Crystal, Method, Remark, Result
a-GaGeSiS (atomic ratio Ga:Ge:Si:S = 15:34:11:40), a learned potential, -, specific mass 3.551 g/cm3; atomic number density 41.88 atoms/nm³; average CN 3.294
a-GeSiAsTe (atomic ratio Ge:Si:As:Te = 11.5:13:24:51.5), r2SCAN+D3, a learned potential made the glass, per-atom formation energy 0.0587 eV atom⁻¹